Simulation summary

CaF2 (Fm-3m), La(Ca), total magnetic moment 0 μB for q = -1 and 1 μB for q = -2 by DFT (r2SCAN) (remark: one charge would lose its carrier to a band; such energies were too low in their lab check) -> vertical electron photoionization energy of the defect in charge state -2 0.85 eV, vertical emission energy for radiative hole capture at charge state -2 7.18 eV
amorphous InGaZnO_x (In/Ga/Zn molar ratio 1/2/1), O atom (bonded to 2 Ga and 2 Zn; 3.15 Å from the defect) at an O vacancy holding one H (charge -1; as H on metal; the missing O was bonded to 1 In, 1 Ga and 1 Zn; nearest metals Ga at 1.6 Å, Zn at 1.7 Å, In at 2.5 Å, Zn at 3.2 Å and Ga at 3.2 Å) by LAK on r²SCAN geometries (remark: such values missed their lab check; a learned potential made the glass; metals trap two of the electrons, and in HSE06 such forms are almost never as stable as charge +1) -> ¹⁷O quadrupole coupling constant (C_Q) 2.72 MHz
Ta (P4_2/mnm), Be interstitial migration by optB86b-vdW on r²SCAN geometries (remark: not checked against measurements) -> formation energy of the highest transition state for Be migration, referenced to bulk Be 2.30 eV
excess Ge atom in non-crystalline Mo2C, relaxed from the largest voids, site-averaged by DFT (r2SCAN) (remark: a learned potential made the glass) -> atoms-in-molecules (AIM) charge on Ge at the saddle of the easiest diffusion jump -0.34 e, V_Bader(Ge) at the lowest-barrier saddle point 14.7 Å³, local magnetic moment of Ge at the transition state of the lowest-barrier jump 0 μ_B, shortest interatomic distance to Ge at the saddle point of the minimum-barrier jump 2.25 angstrom